Relaxed structures from a DFT study of Ag on Pt's site at the 1/2⟨110⟩ edge dislocation in Pt (Fm-3m)

They can include metastable forms and reference structures, such as a clean host or a free molecule. Learned potentials proposed many of the starting structures, and made any amorphous part.

The defect in the dipole's cell (AgPt743), relaxed in PBEsol with the first 500 atoms held:
744
Lattice="43.3988 0 0 0.072 27.0599 2.4003 0 0 9.6012" pbc="T T T"
Pt 17.412 1.173 0.75
Pt 14.518 1.335 0.722
Pt 5.726 1.518 0.681
Pt 11.602 1.488 0.688
Pt 8.665 1.58 0.66
Pt 23.445 7.534 0.747
Pt 20.682 7.667 0.737
Pt 17.937 7.819 0.743
Pt 26.065 0.703 0.82
Pt 23.182 0.847 0.796
Pt 20.296 1.009 0.775
Pt 15.229 7.973 0.779
Pt 12.57 8.113 0.848
Pt 9.952 8.165 0.94
Pt 7.347 8.165 0.953
Pt 13.181 3.594 1.448
Pt 7.147 3.736 1.368
Pt 10.206 3.72 1.379
Pt 18.976 3.287 1.53
Pt 16.093 3.446 1.497
Pt 27.671 16.542 1.508
Pt 30.36 16.528 1.5
Pt 24.975 16.621 1.536
Pt 24.699 2.99 1.579
Pt 21.845 3.13 1.555
Pt 24.885 9.754 1.558
Pt 22.155 9.873 1.556
Pt 19.439 10.027 1.564
Pt 16.738 10.197 1.588
Pt 14.047 10.358 1.616
Pt 5.969 10.489 1.647
Pt 11.354 10.469 1.641
Pt 22.284 16.768 1.561
Pt 19.589 16.937 1.589
Pt 0.471 17.15 1.611
Pt 16.879 17.1 1.604
Pt 14.154 17.236 1.605
Pt 3.203 17.269 1.608
Pt 5.941 17.346 1.603
Pt 11.42 17.329 1.602
Pt 8.681 17.368 1.6
Pt 8.66 10.507 1.666
Pt 8.688 5.866 1.974
Pt 5.533 5.843 2.118
Pt 11.842 5.82 2.151
Pt 29.035 18.881 2.199
Pt 31.641 18.859 2.244
Pt 20.533 5.422 2.327
Pt 17.694 5.571 2.301
Pt 14.817 5.712 2.26
Pt 26.425 18.882 2.275
Pt 34.267 18.932 2.333
Pt 4.418 26.31 2.348
Pt 26.166 5.177 2.37
Pt 23.356 5.284 2.35
Pt 26.279 11.996 2.363
Pt 23.561 12.097 2.366
Pt 20.851 12.245 2.371
Pt 18.147 12.415 2.383
Pt 15.444 12.582 2.395
Pt 4.597 12.744 2.408
Pt 12.735 12.714 2.404
Pt 7.311 12.796 2.412
Pt 10.022 12.786 2.411
Pt 23.786 18.999 2.358
Pt 21.097 19.15 2.407
Pt 36.938 19.067 2.395
Pt 39.657 19.212 2.425
Pt 18.365 19.305 2.425
Pt 15.608 19.448 2.42
Pt 42.407 19.356 2.429
Pt 1.774 19.486 2.419
Pt 4.543 19.587 2.405
Pt 7.31 19.64 2.396
Pt 10.076 19.632 2.397
Pt 12.842 19.562 2.407
Pt 21.693 25.793 2.423
Pt 18.806 25.957 2.397
Pt 15.921 26.121 2.374
Pt 1.537 26.17 2.368
Pt 13.036 26.275 2.353
Pt 27.52 25.495 2.49
Pt 30.463 25.463 2.499
Pt 24.595 25.633 2.452
Pt 15.967 1.255 3.136
Pt 13.063 1.415 3.107
Pt 4.264 1.453 3.1
Pt 10.136 1.548 3.07
Pt 7.193 1.566 3.065
Pt 22.062 7.597 3.141
Pt 19.306 7.742 3.137
Pt 27.502 0.648 3.232
Pt 24.624 0.771 3.207
Pt 21.739 0.927 3.186
Pt 18.854 1.091 3.163
Pt 24.828 7.48 3.154
Pt 16.577 7.897 3.157
Pt 13.893 8.047 3.209
Pt 24.94 14.33 3.158
Pt 27.652 14.252 3.152
Pt 22.232 14.465 3.167
Pt 19.528 14.634 3.18
Pt 16.824 14.803 3.191
Pt 14.113 14.948 3.196
Pt 3.228 14.984 3.2
Pt 11.395 15.045 3.199
Pt 5.949 15.063 3.201
Pt 8.673 15.086 3.201
Pt 40.861 21.53 3.245
Pt 17.132 21.625 3.233
Pt 0.288 21.669 3.225
Pt 3.105 21.793 3.205
Pt 14.31 21.76 3.21
Pt 5.91 21.883 3.187
Pt 8.705 21.911 3.182
Pt 11.502 21.864 3.191
Pt 6.042 8.174 3.312
Pt 11.258 8.158 3.294
Pt 22.842 21.333 3.297
Pt 35.125 21.267 3.321
Pt 38.017 21.391 3.272
Pt 19.969 21.476 3.258
Pt 8.649 8.152 3.365
Pt 25.804 21.221 3.396
Pt 32.106 21.186 3.464
Pt 28.953 21.169 3.584
Pt 5.642 3.694 3.805
Pt 8.679 3.743 3.753
Pt 11.704 3.664 3.817
Pt 20.412 3.208 3.944
Pt 17.537 3.367 3.915
Pt 14.642 3.522 3.876
Pt 29.017 16.529 3.898
Pt 26.323 16.572 3.923
Pt 23.629 16.688 3.948
Pt 26.121 2.932 3.99
Pt 23.274 3.057 3.967
Pt 26.252 9.711 3.96
Pt 23.519 9.808 3.956
Pt 20.795 9.947 3.958
Pt 18.087 10.111 3.975
Pt 15.392 10.281 4.002
Pt 12.701 10.422 4.028
Pt 4.62 10.455 4.034
Pt 20.938 16.852 3.976
Pt 18.236 17.021 3.999
Pt 1.836 17.214 4.011
Pt 15.518 17.173 4.006
Pt 4.572 17.314 4.006
Pt 12.788 17.289 4.004
Pt 7.311 17.365 4.002
Pt 10.051 17.356 4.001
Pt 39.298 23.667 4.043
Pt 18.685 23.761 4.029
Pt 42.165 23.816 4.018
Pt 15.818 23.917 4.005
Pt 1.624 23.961 3.997
Pt 4.471 24.086 3.977
Pt 12.964 24.055 3.982
Pt 7.304 24.162 3.959
Pt 10.127 24.151 3.961
Pt 7.317 10.505 4.061
Pt 10.005 10.495 4.056
Pt 33.495 23.391 4.131
Pt 24.476 23.452 4.109
Pt 36.415 23.522 4.078
Pt 21.567 23.601 4.061
Pt 27.444 23.321 4.177
Pt 30.5 23.295 4.2
Pt 7.119 5.864 4.41
Pt 10.266 5.852 4.442
Pt 13.348 5.773 4.622
Pt 27.732 18.867 4.629
Pt 30.337 18.872 4.606
Pt 21.946 5.351 4.739
Pt 19.116 5.496 4.715
Pt 16.263 5.643 4.684
Pt 25.111 18.931 4.72
Pt 32.95 18.881 4.692
Pt 11.596 26.341 4.74
Pt 5.856 26.368 4.736
Pt 8.725 26.417 4.723
Pt 24.762 5.225 4.761
Pt 24.919 12.04 4.765
Pt 22.205 12.166 4.768
Pt 19.498 12.329 4.777
Pt 16.796 12.501 4.79
Pt 14.09 12.654 4.8
Pt 5.954 12.777 4.811
Pt 8.666 12.799 4.812
Pt 11.379 12.758 4.808
Pt 35.596 18.997 4.769
Pt 22.448 19.074 4.787
Pt 38.292 19.139 4.814
Pt 19.736 19.228 4.82
Pt 41.029 19.284 4.829
Pt 0.39 19.424 4.825
Pt 16.989 19.379 4.824
Pt 3.159 19.541 4.813
Pt 14.225 19.51 4.814
Pt 5.927 19.62 4.8
Pt 8.693 19.644 4.795
Pt 11.458 19.604 4.801
Pt 23.141 25.712 4.838
Pt 20.248 25.875 4.81
Pt 17.364 26.039 4.785
Pt 2.978 26.243 4.759
Pt 14.478 26.2 4.764
Pt 28.99 25.457 4.902
Pt 26.055 25.558 4.871
Pt 14.518 1.335 5.522
Pt 5.725 1.518 5.482
Pt 11.602 1.488 5.488
Pt 8.665 1.58 5.461
Pt 23.445 7.534 5.547
Pt 20.682 7.667 5.538
Pt 17.937 7.819 5.544
Pt 26.065 0.703 5.62
Pt 23.182 0.847 5.596
Pt 20.296 1.009 5.575
Pt 17.412 1.173 5.55
Pt 15.229 7.973 5.579
Pt 12.57 8.113 5.649
Pt 26.296 14.283 5.555
Pt 23.585 14.391 5.563
Pt 20.88 14.547 5.573
Pt 18.177 14.72 5.586
Pt 15.47 14.881 5.594
Pt 4.588 15.03 5.601
Pt 12.755 15.003 5.598
Pt 7.311 15.082 5.602
Pt 10.034 15.073 5.6
Pt 18.548 21.551 5.645
Pt 42.275 21.6 5.635
Pt 1.698 21.734 5.615
Pt 15.719 21.695 5.622
Pt 4.509 21.844 5.595
Pt 12.904 21.818 5.6
Pt 7.308 21.906 5.583
Pt 10.102 21.896 5.585
Pt 9.952 8.165 5.741
Pt 24.307 21.271 5.732
Pt 36.581 21.326 5.692
Pt 21.398 21.403 5.675
Pt 39.442 21.459 5.657
Pt 7.347 8.165 5.753
Pt 33.644 21.22 5.773
Pt 27.37 21.187 5.902
Pt 30.519 21.169 5.966
Pt 13.181 3.594 6.249
Pt 7.147 3.735 6.168
Pt 10.206 3.72 6.18
Pt 18.976 3.287 6.331
Pt 16.093 3.446 6.298
Pt 27.671 16.542 6.309
Pt 30.36 16.528 6.301
Pt 24.975 16.621 6.336
Pt 24.699 2.99 6.379
Pt 21.845 3.13 6.356
Pt 24.885 9.754 6.358
Pt 22.155 9.873 6.356
Pt 19.439 10.027 6.365
Pt 16.738 10.197 6.388
Pt 14.048 10.358 6.416
Pt 5.969 10.489 6.448
Pt 11.354 10.469 6.441
Pt 22.284 16.768 6.362
Pt 19.589 16.937 6.389
Pt 0.471 17.15 6.412
Pt 16.879 17.1 6.404
Pt 14.154 17.236 6.406
Pt 3.203 17.269 6.409
Pt 5.941 17.346 6.404
Pt 11.42 17.329 6.403
Pt 8.681 17.368 6.401
Pt 20.124 23.681 6.444
Pt 40.733 23.742 6.43
Pt 17.25 23.84 6.417
Pt 0.196 23.89 6.408
Pt 3.049 24.027 6.387
Pt 14.389 23.989 6.393
Pt 5.89 24.133 6.367
Pt 11.543 24.111 6.371
Pt 8.715 24.169 6.358
Pt 8.66 10.507 6.466
Pt 25.95 23.382 6.54
Pt 23.017 23.524 6.483
Pt 34.962 23.455 6.502
Pt 28.966 23.293 6.608
Pt 32.01 23.331 6.566
Pt 8.688 5.866 6.775
Pt 5.533 5.843 6.918
Pt 11.842 5.82 6.951
Pt 29.035 18.881 7
Pt 31.641 18.859 7.044
Pt 20.533 5.422 7.128
Pt 17.694 5.571 7.102
Pt 14.817 5.712 7.061
Pt 26.425 18.882 7.076
Pt 34.267 18.932 7.134
Pt 4.418 26.31 7.148
Pt 7.292 26.408 7.126
Pt 10.159 26.393 7.129
Pt 26.166 5.177 7.171
Pt 23.356 5.284 7.151
Pt 26.279 11.996 7.164
Pt 23.561 12.097 7.166
Pt 20.851 12.245 7.172
Pt 18.147 12.415 7.183
Pt 15.444 12.582 7.196
Pt 4.597 12.744 7.208
Pt 12.735 12.714 7.205
Pt 7.311 12.796 7.213
Pt 10.022 12.786 7.211
Pt 23.786 18.999 7.158
Pt 21.097 19.15 7.208
Pt 36.938 19.067 7.196
Pt 39.657 19.212 7.225
Pt 18.365 19.305 7.225
Pt 15.608 19.448 7.22
Pt 42.407 19.356 7.229
Pt 1.774 19.486 7.22
Pt 4.543 19.587 7.206
Pt 7.31 19.64 7.197
Pt 10.076 19.632 7.197
Pt 12.842 19.562 7.208
Pt 21.693 25.793 7.224
Pt 18.806 25.957 7.197
Pt 15.921 26.121 7.175
Pt 1.537 26.17 7.169
Pt 13.036 26.275 7.153
Pt 27.52 25.495 7.291
Pt 30.463 25.463 7.3
Pt 24.595 25.633 7.253
Pt 15.967 1.255 7.937
Pt 13.063 1.415 7.907
Pt 4.264 1.453 7.901
Pt 10.136 1.548 7.87
Pt 7.193 1.566 7.866
Pt 22.062 7.597 7.942
Pt 19.306 7.742 7.938
Pt 27.502 0.648 8.032
Pt 24.624 0.771 8.008
Pt 21.739 0.927 7.986
Pt 18.854 1.091 7.963
Pt 24.828 7.48 7.954
Pt 16.577 7.897 7.957
Pt 13.893 8.047 8.01
Pt 24.94 14.33 7.959
Pt 27.653 14.252 7.952
Pt 22.232 14.465 7.968
Pt 19.528 14.634 7.98
Pt 16.824 14.803 7.991
Pt 14.113 14.948 7.997
Pt 3.228 14.984 8.001
Pt 11.395 15.045 7.999
Pt 5.949 15.063 8.002
Pt 8.673 15.086 8.002
Pt 40.861 21.53 8.046
Pt 17.132 21.625 8.033
Pt 0.288 21.669 8.025
Pt 3.105 21.793 8.005
Pt 14.31 21.76 8.011
Pt 5.91 21.883 7.988
Pt 8.705 21.911 7.982
Pt 11.502 21.864 7.991
Pt 6.042 8.174 8.112
Pt 11.258 8.158 8.095
Pt 22.842 21.333 8.097
Pt 35.125 21.267 8.121
Pt 38.017 21.391 8.072
Pt 19.969 21.476 8.059
Pt 8.649 8.152 8.166
Pt 25.804 21.221 8.197
Pt 32.107 21.186 8.264
Pt 28.953 21.169 8.384
Pt 5.642 3.694 8.605
Pt 8.679 3.743 8.554
Pt 11.704 3.664 8.617
Pt 20.412 3.208 8.744
Pt 17.537 3.367 8.716
Pt 14.642 3.523 8.676
Pt 29.017 16.528 8.698
Pt 26.323 16.572 8.724
Pt 23.629 16.688 8.749
Pt 26.121 2.932 8.791
Pt 23.274 3.057 8.768
Pt 26.252 9.711 8.76
Pt 23.519 9.808 8.757
Pt 20.795 9.947 8.759
Pt 18.087 10.111 8.775
Pt 15.392 10.281 8.803
Pt 12.701 10.422 8.828
Pt 4.62 10.455 8.834
Pt 20.938 16.852 8.777
Pt 18.236 17.021 8.799
Pt 1.836 17.214 8.811
Pt 15.518 17.173 8.807
Pt 4.572 17.314 8.806
Pt 12.788 17.289 8.805
Pt 7.311 17.365 8.802
Pt 10.051 17.356 8.802
Pt 39.298 23.667 8.844
Pt 18.685 23.761 8.83
Pt 42.165 23.816 8.819
Pt 15.818 23.917 8.805
Pt 1.624 23.961 8.798
Pt 4.471 24.086 8.777
Pt 12.964 24.055 8.782
Pt 7.304 24.162 8.76
Pt 10.127 24.151 8.762
Pt 7.317 10.505 8.862
Pt 10.005 10.495 8.857
Pt 33.495 23.391 8.932
Pt 24.476 23.452 8.909
Pt 36.415 23.522 8.879
Pt 21.567 23.601 8.862
Pt 27.444 23.321 8.977
Pt 30.5 23.295 9.001
Pt 7.119 5.864 9.211
Pt 10.266 5.852 9.242
Pt 13.348 5.773 9.423
Pt 27.732 18.867 9.429
Pt 30.337 18.872 9.406
Pt 21.946 5.351 9.539
Pt 19.116 5.496 9.516
Pt 16.263 5.643 9.485
Pt 25.111 18.931 9.521
Pt 32.95 18.881 9.492
Pt 11.596 26.341 9.541
Pt 5.856 26.368 9.536
Pt 8.725 26.417 9.523
Pt 24.762 5.225 9.562
Pt 24.919 12.04 9.565
Pt 22.205 12.166 9.569
Pt 19.498 12.329 9.577
Pt 16.796 12.501 9.59
Pt 14.09 12.654 9.601
Pt 5.954 12.777 9.611
Pt 8.666 12.799 9.613
Pt 11.379 12.758 9.609
Pt 35.596 18.997 9.569
Pt 22.448 19.074 9.588
Pt 38.292 19.139 9.614
Pt 19.736 19.228 9.62
Pt 41.029 19.284 9.63
Pt 0.39 19.424 9.626
Pt 16.989 19.379 9.625
Pt 3.159 19.541 9.613
Pt 14.225 19.51 9.614
Pt 5.927 19.62 9.6
Pt 8.693 19.644 9.596
Pt 11.458 19.604 9.602
Pt 23.141 25.712 9.638
Pt 20.248 25.875 9.61
Pt 17.364 26.039 9.586
Pt 2.978 26.243 9.559
Pt 14.478 26.2 9.565
Pt 28.99 25.457 9.702
Pt 26.055 25.558 9.671
Pt 26.296 14.283 10.355
Pt 23.585 14.391 10.363
Pt 20.88 14.547 10.374
Pt 18.177 14.72 10.386
Pt 15.47 14.881 10.395
Pt 4.588 15.03 10.401
Pt 12.755 15.003 10.398
Pt 7.311 15.082 10.402
Pt 10.034 15.073 10.401
Pt 18.548 21.551 10.445
Pt 42.275 21.6 10.436
Pt 1.698 21.734 10.415
Pt 15.719 21.695 10.422
Pt 4.509 21.844 10.396
Pt 12.904 21.818 10.4
Pt 7.308 21.906 10.383
Pt 10.102 21.896 10.385
Pt 24.307 21.271 10.533
Pt 36.581 21.326 10.492
Pt 21.398 21.403 10.475
Pt 39.443 21.459 10.458
Pt 33.644 21.22 10.573
Pt 27.37 21.187 10.703
Pt 30.519 21.169 10.766
Pt 20.124 23.681 11.244
Pt 40.733 23.742 11.23
Pt 17.25 23.84 11.217
Pt 0.196 23.89 11.208
Pt 3.049 24.027 11.188
Pt 14.389 23.989 11.194
Pt 5.89 24.133 11.167
Pt 11.543 24.111 11.171
Pt 8.715 24.169 11.158
Pt 25.95 23.382 11.341
Pt 23.017 23.524 11.283
Pt 34.962 23.455 11.303
Pt 28.966 23.293 11.408
Pt 32.01 23.331 11.366
Pt 7.292 26.408 11.927
Pt 10.159 26.393 11.93
Pt 43.318 1.231 0.74
Pt 2.809 1.381 0.715
Pt 37.279 7.597 0.739
Pt 40.055 7.737 0.733
Pt 42.785 7.88 0.746
Pt 28.935 0.618 0.838
Pt 31.802 0.656 0.828
Pt 34.681 0.777 0.808
Pt 37.562 0.922 0.794
Pt 40.438 1.078 0.77
Pt 26.211 7.436 0.76
Pt 28.976 7.389 0.768
Pt 31.738 7.405 0.765
Pt 34.493 7.481 0.752
Pt 2.084 8.023 0.788
Pt 4.733 8.145 0.865
Pt 4.16 3.631 1.438
Pt 41.762 3.352 1.521
Pt 1.244 3.499 1.489
Pt 35.835 9.806 1.55
Pt 33.056 16.571 1.528
Pt 27.537 2.888 1.6
Pt 30.36 2.867 1.604
Pt 33.19 2.937 1.587
Pt 36.037 3.06 1.576
Pt 38.895 3.204 1.555
Pt 27.621 9.68 1.562
Pt 30.36 9.665 1.563
Pt 33.099 9.711 1.559
Pt 38.562 9.94 1.55
Pt 41.278 10.094 1.566
Pt 0.58 10.254 1.595
Pt 3.272 10.401 1.622
Pt 35.749 16.689 1.552
Pt 38.443 16.844 1.581
Pt 41.15 17.002 1.604
Pt 2.529 5.756 2.25
Pt 37.375 5.357 2.349
Pt 40.199 5.49 2.324
Pt 43.039 5.629 2.296
Pt 28.963 5.123 2.381
Pt 31.759 5.144 2.378
Pt 34.562 5.229 2.364
Pt 29.001 11.947 2.362
Pt 31.725 11.963 2.362
Pt 34.447 12.038 2.361
Pt 37.161 12.174 2.353
Pt 39.868 12.314 2.373
Pt 42.574 12.476 2.389
Pt 1.884 12.63 2.4
Pt 36.298 25.712 2.438
Pt 39.183 25.864 2.412
Pt 42.058 26.017 2.389
Pt 33.392 25.568 2.467
Pt 1.362 1.306 3.129
Pt 35.891 7.536 3.139
Pt 38.666 7.665 3.127
Pt 41.416 7.808 3.14
Pt 30.366 0.621 3.238
Pt 33.237 0.708 3.217
Pt 36.122 0.846 3.201
Pt 39.002 1 3.183
Pt 41.882 1.152 3.155
Pt 27.593 7.404 3.165
Pt 30.357 7.389 3.168
Pt 33.125 7.439 3.164
Pt 0.74 7.952 3.163
Pt 3.415 8.09 3.223
Pt 30.363 14.234 3.152
Pt 33.076 14.282 3.155
Pt 35.788 14.392 3.162
Pt 38.496 14.539 3.174
Pt 41.201 14.699 3.188
Pt 0.511 14.856 3.198
Pt 40.339 3.266 3.934
Pt 43.2 3.426 3.909
Pt 2.695 3.568 3.866
Pt 37.2 9.88 3.943
Pt 31.707 16.541 3.914
Pt 34.403 16.622 3.94
Pt 28.95 2.866 4.006
Pt 31.772 2.892 3.999
Pt 34.603 2.981 3.975
Pt 37.464 3.13 3.962
Pt 28.989 9.665 3.964
Pt 31.729 9.681 3.962
Pt 34.473 9.75 3.957
Pt 39.918 10.01 3.959
Pt 42.629 10.173 3.981
Pt 1.926 10.331 4.01
Pt 37.096 16.763 3.967
Pt 39.795 16.922 3.994
Pt 42.508 17.078 4.009
Pt 4.009 5.806 4.602
Pt 38.794 5.41 4.729
Pt 41.616 5.561 4.712
Pt 1.078 5.695 4.676
Pt 27.564 5.14 4.777
Pt 30.358 5.122 4.781
Pt 33.159 5.181 4.772
Pt 35.962 5.277 4.75
Pt 30.362 11.948 4.762
Pt 27.64 11.964 4.763
Pt 33.086 11.995 4.762
Pt 35.803 12.095 4.761
Pt 38.516 12.234 4.767
Pt 41.222 12.396 4.782
Pt 0.529 12.558 4.794
Pt 3.239 12.694 4.804
Pt 37.743 25.789 4.825
Pt 40.621 25.94 4.801
Pt 0.097 26.094 4.778
Pt 31.93 25.506 4.886
Pt 34.849 25.639 4.852
Pt 43.315 1.232 5.545
Pt 2.808 1.381 5.516
Ag 37.278 7.597 5.538
Pt 40.049 7.734 5.534
Pt 42.793 7.881 5.547
Pt 28.936 0.619 5.641
Pt 31.804 0.656 5.631
Pt 34.681 0.775 5.609
Pt 37.562 0.925 5.591
Pt 40.439 1.077 5.571
Pt 26.211 7.436 5.56
Pt 28.971 7.389 5.569
Pt 31.727 7.406 5.566
Pt 34.501 7.481 5.554
Pt 2.085 8.022 5.59
Pt 29.008 14.235 5.551
Pt 31.72 14.252 5.554
Pt 34.433 14.332 5.557
Pt 37.142 14.459 5.566
Pt 39.848 14.621 5.58
Pt 42.555 14.782 5.595
Pt 1.868 14.926 5.6
Pt 4.731 8.146 5.665
Pt 4.16 3.631 6.238
Pt 41.758 3.354 6.327
Pt 1.243 3.5 6.291
Pt 33.055 16.573 6.328
Pt 27.537 2.888 6.401
Pt 30.362 2.867 6.407
Pt 33.194 2.939 6.39
Pt 36.039 3.061 6.371
Pt 38.893 3.204 6.351
Pt 27.619 9.682 6.363
Pt 30.358 9.666 6.364
Pt 33.1 9.712 6.357
Pt 35.83 9.817 6.353
Pt 38.567 9.948 6.353
Pt 41.277 10.096 6.367
Pt 0.581 10.257 6.396
Pt 3.274 10.401 6.423
Pt 35.749 16.689 6.352
Pt 38.444 16.844 6.381
Pt 41.149 17.002 6.404
Pt 37.859 23.594 6.459
Pt 2.534 5.755 7.049
Pt 40.193 5.495 7.12
Pt 43.043 5.63 7.095
Pt 28.961 5.123 7.182
Pt 31.757 5.144 7.176
Pt 34.567 5.234 7.159
Pt 37.376 5.343 7.15
Pt 29.001 11.948 7.163
Pt 31.722 11.965 7.163
Pt 34.439 12.053 7.166
Pt 37.162 12.16 7.162
Pt 39.877 12.328 7.177
Pt 42.579 12.48 7.19
Pt 1.885 12.631 7.2
Pt 36.299 25.712 7.239
Pt 39.183 25.863 7.214
Pt 42.059 26.016 7.19
Pt 33.392 25.566 7.268
Pt 1.36 1.307 7.93
Pt 38.664 7.666 7.942
Pt 41.415 7.808 7.934
Pt 30.368 0.623 8.039
Pt 33.242 0.713 8.019
Pt 36.122 0.848 7.999
Pt 39.001 1.001 7.981
Pt 41.875 1.156 7.958
Pt 27.592 7.405 7.967
Pt 30.356 7.389 7.968
Pt 33.124 7.439 7.956
Pt 35.89 7.536 7.953
Pt 0.74 7.953 7.964
Pt 3.415 8.089 8.025
Pt 30.363 14.235 7.952
Pt 33.076 14.287 7.957
Pt 35.79 14.392 7.961
Pt 38.496 14.543 7.973
Pt 41.202 14.705 7.99
Pt 0.512 14.858 7.999
Pt 40.322 3.28 8.739
Pt 43.196 3.428 8.709
Pt 2.696 3.568 8.668
Pt 37.2 9.865 8.744
Pt 31.707 16.54 8.715
Pt 34.403 16.624 8.741
Pt 28.95 2.866 8.806
Pt 31.778 2.894 8.799
Pt 34.618 2.996 8.782
Pt 37.465 3.118 8.776
Pt 28.99 9.665 8.764
Pt 31.73 9.68 8.76
Pt 34.468 9.755 8.753
Pt 39.922 10.017 8.755
Pt 42.63 10.175 8.779
Pt 1.927 10.332 8.811
Pt 37.095 16.763 8.767
Pt 39.794 16.925 8.796
Pt 42.507 17.077 8.811
Pt 4.008 5.805 9.404
Pt 38.786 5.423 9.534
Pt 41.618 5.561 9.509
Pt 1.078 5.696 9.476
Pt 27.566 5.141 9.579
Pt 30.36 5.123 9.582
Pt 33.158 5.179 9.569
Pt 35.968 5.29 9.554
Pt 30.362 11.948 9.563
Pt 27.639 11.964 9.563
Pt 33.084 11.996 9.564
Pt 35.804 12.095 9.559
Pt 38.517 12.237 9.563
Pt 41.225 12.398 9.583
Pt 0.531 12.557 9.596
Pt 3.24 12.694 9.606
Pt 37.743 25.788 9.626
Pt 40.621 25.941 9.601
Pt 0.098 26.094 9.58
Pt 31.93 25.506 9.687
Pt 34.848 25.64 9.653
Pt 29.007 14.235 10.352
Pt 31.719 14.251 10.355
Pt 34.434 14.33 10.358
Pt 37.143 14.464 10.365
Pt 39.848 14.621 10.382
Pt 42.555 14.78 10.397
Pt 1.868 14.926 10.401
Pt 37.86 23.593 11.26
